First-principles data

r²SCAN gives tetragonal Ca2MgZn4Ge3 (P-4m2, #115) a DOS within ~0.4 eV of E_F of 0.189 states/eV per atom. HSE06 gives the (010) facet of monoclinic Al5As3Sb2 (Cm, #8) (4.2 Å film) a surface energy γ of 0.56 J/m2. HSE06 gives orthorhombic Y3AsP2O12 (C222, #21) a calculated band-gap energy of 6.03 eV. PBEsol+SOC predicts that the (110) facet of full-Heusler MnCo2Al (6.0 Å film) has a surface energy γ of 2.70 J/m2. r²SCAN predicts that oxygen-site chlorine (next to 1 Ta) in monoclinic Ta2VO6 (C2/m, #12) (1 in 24) (remark: doubtful: the cells may be in different spin or electronic states, so their differences needn't come from the stated change) has a calculated largest energy gap near the Fermi level of 0.713 eV and a calculated HOMO-LUMO gap of 0.713 eV. r²SCAN predicts that the (001) facet of orthorhombic V3SiC (Pnma, #62) (22.2 Å film) has an average distance from each atom to its closest neighbor of 2.085 Å, a slab thickness d between the centres of the outermost atoms of 21.04 Å and a separation of the closest pair of atoms of 1.916 Å. HSE06 predicts that aluminum-site silicon in rhombohedral Sc4Cu2GaAl (R-3m, #166) (1 in 4) has a DOS within ~0.4 eV of E_F of 0.456 states/eV per atom. OFR2 gives tetragonal Hf2SnSb3 (P-4m2, #115) a DOS within ~0.4 eV of E_F of 0.353 states/eV per atom. HSE06 gives cubic GeC2N4 (Pn-3m, #224) a mass per unit volume of 1.582 g cm⁻³, an average distance from each atom to its closest neighbor of 1.280 Å and an a-axis lattice constant of 6.844 Å. LDA predicts that the (100) facet of monoclinic Ca3HfZr2N6 (C2/m, #12) (14.1 Å film) has a calculated E_g (direct) of 0.455 eV. HSE06 gives nickel-site cobalt in trigonal HfNi2As2 (P-3m1, #164) (1 in 12) (remark: doubtful: it includes the strain energy of another functional's geometry) a substitution energy E_sub of 1.21 eV. HSE12s predicts that the (101) surface of YB4 (P4/mbm) (5.2 Å film) has a DOS within ~0.2 eV of E_F of 0.260 states/eV per atom.